Relaxed structures from a DFT study of a P vacancy near the interface of Al2O3 on In-terminated InP(001)

They can include metastable forms and reference structures, such as a clean host or a free molecule. Learned potentials proposed many of the starting structures, and made any amorphous part.

A periodic cell (Al58H2In56O98P47, net moment 1 μB), relaxed in r2SCAN:
261
Lattice="11.8136 0 0 0 11.8136 0 0.3338 0.4991 31.6408" pbc="T T T"
H 4.234 1.377 0.042
In 6.499 5.555 0.004
In 11.549 6.356 0.11
O 7.351 10.489 0.057
In 0.1 11.724 0.225
In 9.252 3.299 0.349
In 5.837 0.107 0.381
In 2.929 2.567 0.47
In 8.59 8.951 0.631
In 2.844 9.086 0.965
P 4.444 4.471 1.396
P 7.442 1.696 1.608
P 1.329 7.321 1.827
P 10.316 10.447 1.781
P 1.14 1.59 1.923
P 7.383 7.108 1.879
P 4.483 10.533 2.093
In 5.905 3.081 3.091
In 3.008 5.83 3.113
In 8.816 0.175 3.152
In 11.404 3.4 3.2
In 9.157 5.616 3.217
In 5.947 8.793 3.316
In 11.706 8.958 3.292
In 2.798 0.196 3.387
P 10.264 1.614 4.706
P 4.437 1.654 4.68
P 1.463 4.493 4.651
P 7.354 4.488 4.688
P 4.345 7.387 4.686
P 10.289 7.424 4.725
P 7.411 10.42 4.659
P 1.41 10.399 4.768
In 5.9 0.096 6.116
In 11.762 0.146 6.174
In 8.785 3.025 6.211
In 2.951 3.081 6.18
In 5.916 5.996 6.158
In 11.864 6.026 6.162
In 2.935 8.932 6.188
In 8.863 8.976 6.178
P 1.468 1.602 7.649
P 10.332 4.542 7.621
P 7.367 7.509 7.645
P 4.423 10.448 7.627
P 7.335 1.551 7.69
P 4.428 4.555 7.666
P 1.473 7.495 7.697
P 10.321 10.463 7.671
In 5.903 3.087 9.144
In 11.809 3.094 9.122
In 2.976 6.036 9.148
In 8.886 6.046 9.1
In 5.908 8.998 9.126
In 11.809 9.002 9.14
In 2.958 11.944 9.115
In 8.86 11.937 9.156
P 4.421 1.621 10.616
P 10.352 1.614 10.623
P 1.461 4.593 10.613
P 7.404 4.591 10.597
P 4.455 7.512 10.627
P 10.347 7.515 10.623
P 1.466 10.494 10.613
P 7.383 10.465 10.63
In 2.942 8.995 12.044
In 5.952 0.193 12.084
In 2.953 3.133 12.064
In 8.907 3.147 12.069
In 5.968 6.073 12.115
In 11.832 6.069 12.129
In 8.877 8.997 12.092
In 11.828 11.969 12.131
P 4.436 10.481 13.467
P 1.47 1.715 13.572
P 7.434 1.706 13.55
P 4.454 4.589 13.557
P 10.369 4.582 13.623
P 7.467 7.52 13.633
P 1.487 7.58 13.608
P 10.315 10.485 13.596
In 3.015 12.016 14.894
In 8.907 0.253 15.049
In 2.996 6.076 15.022
In 5.983 9.129 14.954
In 5.928 3.133 15.053
In 11.754 8.992 15.103
In 11.831 3.144 15.16
In 8.933 6.025 15.16
P 4.618 1.436 16.443
P 4.595 7.555 16.429
P 1.388 10.713 16.364
P 7.272 10.736 16.46
P 7.398 4.547 16.637
P 1.556 4.666 16.571
P 10.396 1.606 16.653
P 10.469 7.417 16.733
In 2.965 9.105 17.435
In 8.823 9.114 17.554
In 3.051 2.925 17.652
In 6.324 6.44 17.956
In 8.839 2.976 18.145
In 0.342 0.426 18.189
In 6.039 0.349 18.448
In 0.455 6.159 18.409
O 1.484 7.941 18.358
O 7.287 8.119 18.616
O 1.506 2.038 18.794
O 7.764 1.405 19.147
O 4.435 3.331 19.152
H 9.63 4.055 19.246
O 2.652 10.159 19.286
O 8.611 10.253 19.37
O 3.405 6.029 19.655
Al 1.284 8.995 19.735
O 4.301 0.702 19.757
O 5.611 10.263 19.806
O 0.705 4.637 19.898
Al 7.121 9.319 19.921
Al 4.601 4.84 19.986
O 6.088 5.832 19.973
O 11.392 9.375 19.979
O 11.53 11.817 20.122
Al 1.11 2.952 20.237
Al 10.081 10.698 20.332
Al 3.945 10.864 20.302
O 11.734 7.005 20.646
Al 4.356 2.251 20.743
Al 7.94 1.446 20.957
O 11.393 2.511 21.001
O 6.23 2.202 21.127
Al 3.093 6.847 21.123
O 2.262 8.36 21.088
O 2.584 2.979 21.23
O 9.504 0.495 21.34
Al 0.454 5.546 21.381
O 7.153 8.274 21.401
Al 6.2 6.747 21.529
Al 10.949 8.388 21.507
O 4.75 4.053 21.583
O 9.559 9.609 21.642
O 8.513 3.103 21.683
Al 11.351 0.846 21.799
O 3.159 10.695 21.968
Al 10.241 3.309 22.124
Al 6.679 3.713 22.109
O 2.118 5.694 22.121
O 4.542 6.972 22.134
O 7.28 11.994 22.16
O 4.244 1.213 22.352
O 10.929 4.934 22.381
O 6.934 5.48 22.546
O 1.216 0.956 22.555
Al 3.068 4.123 22.594
O 9.84 7.435 22.645
Al 2.15 9.305 22.599
Al 8.452 8.626 22.706
O 0.333 9.125 22.674
Al 5.923 1.123 22.808
Al 8.925 11.567 23.029
Al 2.823 12.168 23.014
O 10.817 11.532 23.228
O 10.942 2.36 23.451
O 6.484 2.73 23.568
Al 10.281 6.068 23.63
O 1.599 3.786 23.771
O 2.878 8.177 23.781
O 4.153 4.829 23.855
Al 3.813 6.641 23.942
O 8.511 10.034 23.894
Al 1.004 2.102 23.955
Al 11.771 10.3 23.972
O 7.582 7.755 24.06
O 8.78 1.16 24.189
Al 7.329 6.035 24.214
O 1.797 10.43 24.208
O 8.979 5.217 24.433
O 2.759 1.326 24.54
O 6.075 0.505 24.585
O 11.743 6.434 24.572
Al 7.271 1.798 24.816
Al 1.18 5.159 24.878
O 5.259 6.886 24.925
Al 10.263 1.691 25.11
Al 2.411 9.074 25.237
Al 8.158 9.013 25.333
O 12.044 1.48 25.416
Al 5.054 4.771 25.384
O 6.816 4.851 25.419
O 2.628 6.009 25.382
O 11 9.629 25.401
O 6.335 9.655 25.657
O 9.463 7.634 25.755
Al 8.528 4.155 25.901
Al 11.394 7.845 25.86
O 10.214 3.363 25.987
Al 3.639 1.584 26.051
O 4.607 3.136 26.126
Al 5.409 8.221 26.101
Al 5.975 11.34 26.053
O 7.785 2.547 26.276
O 3.747 8.892 26.349
O 1.268 8.408 26.369
O 9.721 0.504 26.521
O 1.034 4.391 26.479
O 4.485 11.986 26.767
O 8.624 9.751 26.942
Al 10.296 10.565 26.892
Al 0.726 1.08 27.022
Al 2.666 5.235 27.108
O 4.58 5.503 27.051
Al 9.407 6.646 27.207
O 11.167 6.588 27.169
O 12.093 11.258 27.214
O 2.341 1.667 27.308
Al 11.415 3.677 27.282
O 6.643 7.584 27.305
O 8.734 5.055 27.439
O 6.835 12.166 27.388
Al 8.382 1.253 27.592
Al 2.656 8.252 27.767
Al 4.866 3.815 27.866
O 11.532 2.081 28.096
O 2.037 6.566 28.102
O 3.121 3.992 28.322
Al 5.646 6.433 28.321
Al 7.844 8.815 28.314
O 10.88 9.467 28.373
Al 5.276 0.603 28.523
Al 0.378 6.242 28.518
O 4.284 7.783 28.511
O 6.287 4.694 28.618
O 4.842 2.297 28.695
O 8.814 2.661 28.716
O 8.979 7.442 28.665
O 2.043 9.68 28.836
Al 0.425 10.476 28.758
Al 3.007 2.209 28.917
Al 8.02 4.23 28.916
O 11.735 4.551 28.86
O 6.463 9.757 28.989
O 9.019 12.057 29.067
O 3.552 12.183 29.341
Al 10.413 1.336 29.377
O 11.774 7.364 29.732
Al 10.175 8.374 29.657
Al 5.272 8.665 29.685
O 8.738 9.508 29.881
Al 7.722 11.03 29.899
O 11.713 11.817 29.851
O 6.103 7.111 30.014
Al 2.995 10.692 29.989
O 6.311 12.19 29.951
O 1.952 2.74 30.321
Al 0.363 3.602 30.336
O 8.231 4.801 30.603
O 4.181 9.562 30.688
O 10.875 2.41 30.761
O 10.225 8.054 31.45
O 2.012 10.892 31.436
O 11.854 4.785 31.611

A periodic cell (Al58H2In56O98P47, net moment 1 μB), relaxed in r2SCAN:
261
Lattice="11.8136 0 0 0 11.8136 0 0.3338 0.4991 31.6408" pbc="T T T"
In 0.452 0.14 0.051
In 9.232 3.419 0.145
O 7.905 10.867 0.11
In 2.749 3.358 0.235
In 11.154 6.006 0.222
In 6.132 0.151 0.418
In 8.895 9.22 0.902
In 2.871 9.04 0.986
P 7.547 1.931 1.628
P 4.525 4.778 1.557
P 1.575 1.703 1.816
P 1.252 7.331 1.797
P 7.341 7.447 1.797
P 10.652 10.757 1.843
P 4.572 10.616 1.963
In 8.964 0.339 3.111
In 5.969 3.306 3.118
In 9.098 6.102 3.136
In 3.054 6.127 3.166
In 5.992 8.996 3.349
In 0.088 9.101 3.295
In 3.062 0.305 3.366
In 0.279 2.964 3.522
P 7.521 10.606 4.646
P 4.59 1.811 4.717
P 7.503 4.701 4.654
P 10.334 1.731 4.793
P 1.614 4.691 4.757
P 4.429 7.597 4.768
P 10.409 7.637 4.751
P 1.592 10.572 4.772
In 0.073 0.222 6.219
In 6.032 0.25 6.155
In 3.089 3.2 6.247
In 8.885 3.257 6.235
In 6.018 6.149 6.16
In 0.081 6.172 6.212
In 8.935 9.137 6.191
In 3.036 9.117 6.27
P 1.561 1.724 7.675
P 7.461 1.722 7.697
P 4.548 4.699 7.692
P 10.418 4.691 7.689
P 1.551 7.632 7.714
P 7.453 7.654 7.662
P 4.542 10.614 7.678
P 10.406 10.584 7.701
In 8.939 6.186 9.146
In 3.038 0.251 9.161
In 8.945 0.258 9.178
In 5.99 3.204 9.175
In 11.892 3.199 9.159
In 3.046 6.154 9.162
In 5.986 9.117 9.163
In 11.876 9.105 9.179
P 4.498 1.739 10.642
P 1.54 4.701 10.63
P 7.472 4.704 10.629
P 4.523 7.617 10.641
P 1.532 10.601 10.634
P 7.466 10.584 10.644
P 10.428 1.724 10.653
P 10.412 7.626 10.66
In 6.005 0.278 12.105
In 3.006 3.224 12.096
In 8.956 3.235 12.098
In 6.008 6.16 12.145
In 2.986 9.073 12.064
In 8.924 9.095 12.126
In 11.879 0.238 12.163
In 11.883 6.148 12.154
P 4.483 10.555 13.47
P 1.516 1.796 13.593
P 7.479 1.784 13.566
P 4.499 4.671 13.583
P 10.417 4.66 13.641
P 7.511 7.599 13.648
P 1.532 7.652 13.626
P 10.364 10.567 13.623
In 3.047 0.255 14.905
In 6 9.18 14.971
In 8.925 0.31 15.073
In 5.954 3.188 15.075
In 3.013 6.129 15.052
In 11.776 9.037 15.127
In 11.849 3.198 15.187
In 8.965 6.089 15.181
P 4.642 1.481 16.448
P 4.616 7.596 16.444
P 1.425 10.749 16.366
P 7.288 10.777 16.468
P 7.438 4.582 16.642
P 1.572 4.71 16.594
P 10.41 1.653 16.669
P 10.5 7.46 16.749
In 2.974 9.125 17.457
In 8.819 9.126 17.551
In 3.033 2.929 17.653
In 6.321 6.433 17.968
In 0.325 0.414 18.192
In 8.837 2.988 18.182
O 1.478 7.962 18.354
In 6.027 0.348 18.462
In 0.486 6.162 18.474
O 7.289 8.114 18.602
O 1.488 2.026 18.778
O 7.759 1.401 19.144
O 4.412 3.312 19.153
H 9.593 4.07 19.299
O 2.638 10.158 19.309
O 8.586 10.25 19.363
O 4.28 0.675 19.749
O 3.311 5.976 19.668
Al 1.275 9.004 19.743
O 5.594 10.242 19.802
O 0.655 4.584 19.912
Al 7.105 9.297 19.922
Al 4.544 4.818 19.997
O 6.018 5.825 19.964
O 11.374 9.333 19.981
O 11.509 11.779 20.113
Al 1.073 2.905 20.238
Al 10.061 10.658 20.332
Al 3.938 10.841 20.325
O 11.685 6.934 20.623
Al 4.332 2.223 20.741
Al 7.913 1.409 20.957
O 11.356 2.459 20.998
O 6.2 2.165 21.117
Al 3.021 6.793 21.147
O 2.215 8.319 21.093
O 2.546 2.917 21.224
O 9.479 0.443 21.337
Al 0.381 5.481 21.4
O 7.102 8.23 21.384
Al 6.14 6.71 21.54
Al 10.912 8.326 21.493
O 4.697 4.005 21.583
O 9.517 9.539 21.608
O 8.476 3.051 21.696
Al 11.32 0.797 21.814
O 3.137 10.63 21.989
Al 10.202 3.245 22.132
Al 6.634 3.664 22.121
O 2.047 5.631 22.137
O 4.476 6.892 22.137
O 7.244 11.935 22.127
O 4.218 1.155 22.335
O 10.858 4.875 22.402
O 1.191 0.889 22.547
O 6.853 5.429 22.55
Al 3.003 4.056 22.591
O 9.805 7.373 22.626
Al 2.104 9.24 22.625
Al 8.414 8.558 22.681
O 0.284 9.046 22.671
Al 5.892 1.05 22.804
Al 8.89 11.504 23.01
Al 2.802 12.114 22.996
O 10.785 11.452 23.219
O 10.916 2.273 23.436
O 6.424 2.661 23.566
Al 10.17 6.009 23.651
O 1.546 3.704 23.762
O 2.821 8.083 23.786
O 4.082 4.723 23.876
O 8.48 9.97 23.862
Al 0.978 2.016 23.962
Al 3.75 6.541 23.983
O 7.549 7.691 24.02
Al 11.708 10.204 23.982
O 8.743 1.108 24.144
O 1.725 10.317 24.236
Al 7.141 6.006 24.252
O 8.852 5.176 24.442
O 2.728 1.208 24.543
O 6.072 0.415 24.573
O 11.646 6.34 24.598
Al 7.241 1.726 24.797
Al 1.109 5.082 24.871
O 5.253 6.836 24.854
Al 10.215 1.618 25.093
Al 8.111 8.941 25.293
Al 2.337 8.956 25.254
O 12.002 1.399 25.412
Al 4.965 4.513 25.389
O 6.702 4.743 25.418
O 2.542 5.939 25.388
O 10.929 9.541 25.412
O 6.302 9.555 25.578
O 9.381 7.57 25.758
Al 8.439 4.114 25.896
Al 11.3 7.743 25.881
O 10.14 3.301 25.97
Al 5.347 8.156 26.049
Al 6.019 11.229 26.047
Al 3.629 1.363 26.064
O 4.549 2.928 26.133
O 7.744 2.485 26.244
O 1.182 8.297 26.386
O 3.669 8.736 26.364
O 9.666 0.447 26.474
O 0.981 4.255 26.45
O 4.506 11.784 26.738
O 8.529 9.709 26.902
Al 10.203 10.502 26.887
Al 0.693 0.942 26.998
O 4.438 5.296 27.004
Al 2.558 5.065 27.149
Al 11.353 3.566 27.243
O 11.039 6.514 27.208
Al 9.272 6.626 27.241
O 6.504 7.447 27.241
O 11.998 11.14 27.236
O 2.334 1.407 27.313
O 8.593 5.03 27.434
O 6.879 12.071 27.396
Al 8.37 1.27 27.581
Al 2.539 8.064 27.751
Al 4.763 3.616 27.895
O 11.49 1.968 28.043
O 1.866 6.403 28.119
Al 5.507 6.306 28.258
Al 7.603 8.849 28.26
O 3.02 3.767 28.374
O 10.761 9.383 28.438
O 4.101 7.521 28.531
Al 5.349 12.128 28.537
O 4.846 2.044 28.626
O 6.112 4.601 28.63
Al 12.027 6.113 28.578
O 6.031 9.687 28.623
O 8.555 2.661 28.738
O 8.775 7.459 28.655
O 11.649 4.397 28.827
Al 0.355 10.335 28.772
Al 3.032 1.885 28.939
Al 7.843 4.229 28.905
O 1.951 9.505 28.856
O 9.174 12.093 29.014
O 3.652 11.916 29.334
Al 10.604 1.214 29.419
Al 5.114 8.544 29.558
Al 9.954 8.349 29.689
O 11.377 7.042 29.844
O 8.424 9.525 29.78
O 6.072 7.092 29.916
O 11.749 11.688 29.883
Al 2.97 10.488 29.975
Al 8.015 11.199 29.998
O 6.425 12.027 30.022
O 1.746 2.134 30.173
Al 0.548 3.45 30.178
O 8.066 4.866 30.582
O 10.939 2.425 30.738
O 4.11 9.345 30.71
H 4.268 3.063 30.869
O 1.185 4.694 31.271
O 2.078 10.845 31.442
O 10.239 8.327 31.462
In 6.781 6.231 31.625

A periodic cell (Al58H2In56O98P47, charge +1), relaxed in r2SCAN:
261
Lattice="11.8136 0 0 0 11.8136 0 0.3338 0.4991 31.6408" pbc="T T T"
In 0.503 0.093 0.108
O 7.893 10.893 0.089
In 2.66 3.439 0.239
In 11.158 6.253 0.339
In 5.997 11.747 0.48
In 8.922 9.29 0.917
In 2.917 9.008 1.005
P 4.515 4.803 1.525
P 7.393 1.772 1.606
P 1.626 1.699 1.811
P 1.318 7.35 1.827
P 7.392 7.475 1.753
P 10.692 10.782 1.873
P 4.549 10.527 2.083
In 9.287 6.054 2.838
In 8.991 0.329 3.128
In 5.967 3.371 3.093
In 3.089 6.117 3.201
In 0.129 9.104 3.329
In 3.082 0.322 3.407
In 6.06 8.93 3.388
In 0.32 2.929 3.525
P 7.632 4.736 4.504
P 7.556 10.59 4.643
P 4.648 1.824 4.7
P 10.413 7.577 4.662
P 10.353 1.731 4.782
P 1.637 4.669 4.751
P 4.474 7.565 4.789
P 1.622 10.576 4.79
In 6.116 6.107 6.108
In 0.09 0.214 6.232
In 6.071 0.246 6.154
In 3.128 3.192 6.247
In 8.9 3.283 6.191
In 0.092 6.171 6.182
In 8.987 9.086 6.153
In 3.074 9.106 6.277
P 7.495 7.633 7.636
P 1.591 1.72 7.662
P 7.502 1.732 7.666
P 4.612 4.692 7.654
P 10.442 4.687 7.663
P 1.574 7.616 7.689
P 4.578 10.612 7.666
P 10.427 10.553 7.677
In 0.102 3.197 9.145
In 3.089 6.141 9.13
In 8.972 6.173 9.14
In 6.022 9.099 9.142
In 3.064 0.241 9.154
In 8.972 0.246 9.152
In 6.022 3.191 9.165
In 11.906 9.09 9.168
P 4.525 1.731 10.627
P 10.454 1.712 10.629
P 1.575 4.695 10.603
P 7.499 4.693 10.616
P 4.551 7.606 10.619
P 10.44 7.616 10.648
P 1.558 10.589 10.619
P 7.493 10.574 10.62
In 3.012 9.059 12.05
In 11.902 0.228 12.149
In 6.029 0.263 12.09
In 3.029 3.214 12.083
In 8.98 3.219 12.085
In 6.032 6.148 12.133
In 11.914 6.136 12.139
In 8.948 9.086 12.112
P 4.505 10.545 13.457
P 1.537 1.786 13.579
P 7.498 1.772 13.553
P 10.441 4.649 13.623
P 4.52 4.661 13.572
P 1.556 7.642 13.613
P 7.53 7.592 13.634
P 10.386 10.558 13.608
In 3.065 0.244 14.892
In 3.034 6.118 15.042
In 6.016 9.168 14.962
In 8.941 0.295 15.06
In 5.972 3.175 15.066
In 11.794 9.026 15.113
In 11.865 3.186 15.175
In 8.986 6.078 15.164
P 4.653 1.472 16.445
P 4.63 7.588 16.439
P 1.441 10.74 16.355
P 7.3 10.769 16.46
P 7.457 4.571 16.631
P 1.59 4.695 16.583
P 10.419 1.644 16.659
P 10.515 7.451 16.737
In 2.986 9.118 17.453
In 8.827 9.113 17.541
In 3.042 2.916 17.655
In 6.335 6.419 17.957
In 0.335 0.407 18.174
In 8.842 2.972 18.175
O 1.49 7.955 18.351
In 6.03 0.34 18.455
In 0.505 6.15 18.453
O 7.3 8.1 18.597
O 1.49 2.018 18.782
O 7.746 1.403 19.158
O 4.416 3.304 19.162
H 9.592 4.035 19.315
O 2.638 10.159 19.304
O 8.58 10.246 19.355
O 3.303 5.966 19.668
Al 1.276 9.001 19.733
O 4.293 0.674 19.768
O 5.593 10.234 19.796
O 0.649 4.581 19.909
Al 7.103 9.288 19.907
Al 4.543 4.816 19.996
O 6.015 5.824 19.961
O 11.376 9.337 19.97
O 11.494 11.783 20.099
Al 1.073 2.904 20.237
Al 10.053 10.653 20.316
Al 3.939 10.838 20.322
O 11.692 6.942 20.622
Al 4.334 2.224 20.749
Al 7.906 1.418 20.968
O 11.363 2.459 21.024
O 6.199 2.175 21.148
Al 3.016 6.795 21.139
O 2.22 8.326 21.089
O 2.544 2.914 21.228
O 9.471 0.449 21.344
Al 0.379 5.486 21.391
O 7.1 8.231 21.381
Al 6.136 6.713 21.531
Al 10.914 8.331 21.482
O 4.692 4.015 21.592
O 9.521 9.542 21.601
O 8.474 3.058 21.716
Al 11.32 0.781 21.785
O 3.134 10.644 21.991
Al 10.201 3.252 22.142
Al 6.639 3.674 22.137
O 2.043 5.638 22.142
O 4.471 6.892 22.134
O 7.244 11.96 22.167
O 4.218 1.176 22.364
O 10.858 4.885 22.402
O 1.179 0.891 22.554
Al 3.003 4.059 22.585
O 6.849 5.44 22.557
O 9.802 7.383 22.625
Al 2.107 9.25 22.616
Al 8.414 8.569 22.669
O 0.285 9.061 22.659
Al 5.892 1.076 22.835
Al 8.885 11.529 23.024
Al 2.799 12.127 23.002
O 10.778 11.476 23.229
O 10.897 2.319 23.48
O 6.434 2.685 23.602
Al 10.165 6.017 23.641
O 1.542 3.708 23.758
O 2.823 8.095 23.782
Al 0.95 2.031 23.949
O 4.067 4.728 23.886
O 8.481 9.983 23.856
Al 3.743 6.547 23.962
O 7.548 7.705 24.022
Al 11.708 10.214 23.965
O 8.733 1.115 24.2
O 1.718 10.319 24.244
Al 7.125 6.023 24.253
O 8.85 5.189 24.451
O 6.062 0.448 24.629
O 2.722 1.203 24.561
O 11.63 6.35 24.607
Al 7.234 1.752 24.847
Al 1.102 5.096 24.846
O 5.253 6.837 24.836
Al 10.21 1.632 25.114
Al 2.33 8.953 25.25
Al 8.105 8.956 25.276
O 11.993 1.397 25.406
Al 4.955 4.527 25.392
O 6.696 4.758 25.433
O 2.516 5.968 25.38
O 10.928 9.549 25.397
O 6.293 9.576 25.576
O 9.378 7.59 25.767
Al 8.435 4.14 25.893
Al 11.297 7.746 25.885
O 10.119 3.3 26.026
Al 5.338 8.17 26.015
Al 3.638 1.375 26.069
O 4.553 2.942 26.149
Al 6.024 11.24 26.09
O 7.743 2.51 26.316
O 0.972 4.267 26.43
O 1.174 8.312 26.398
O 3.663 8.723 26.365
O 9.655 0.46 26.536
O 4.515 11.807 26.785
O 8.515 9.73 26.883
Al 10.204 10.49 26.85
Al 0.729 0.922 26.961
O 4.389 5.322 26.991
Al 2.515 5.092 27.138
Al 11.389 3.55 27.238
O 11.031 6.534 27.237
Al 9.272 6.659 27.248
O 6.462 7.465 27.237
O 12.002 11.136 27.232
O 2.342 1.416 27.317
O 8.57 5.062 27.432
O 6.882 12.085 27.459
Al 8.348 1.295 27.622
Al 2.526 8.059 27.752
Al 4.702 3.643 27.899
O 11.517 1.938 28.016
O 1.822 6.411 28.145
Al 5.431 6.354 28.248
Al 7.575 8.872 28.235
O 2.963 3.786 28.363
O 10.764 9.358 28.382
O 6.015 4.673 28.645
Al 11.983 6.104 28.629
O 4.064 7.536 28.572
O 6.011 9.707 28.613
Al 5.303 12.17 28.56
O 4.805 2.085 28.662
O 8.738 7.477 28.66
Al 0.384 10.268 28.73
O 11.61 4.375 28.827
O 8.276 2.747 28.927
Al 7.729 4.424 28.87
O 1.975 9.486 28.868
Al 2.975 1.928 28.964
O 9.17 12.246 29.105
Al 10.781 1.069 29.374
O 3.609 11.954 29.37
Al 5.113 8.565 29.563
Al 9.934 8.394 29.668
O 8.428 9.586 29.711
O 11.254 6.967 29.908
O 6.077 7.118 29.91
O 11.834 11.579 29.896
Al 2.968 10.498 29.997
Al 7.989 11.233 29.982
O 6.391 12.048 30.044
O 1.627 2.137 30.171
Al 0.427 3.462 30.237
O 8.058 4.869 30.586
O 10.805 2.362 30.655
O 4.145 9.386 30.724
H 4.105 3.207 30.759
In 8.75 2.882 31.026
O 1.037 4.691 31.345
O 10.377 8.588 31.385
O 2.116 10.824 31.489
In 6.783 6.267 31.636
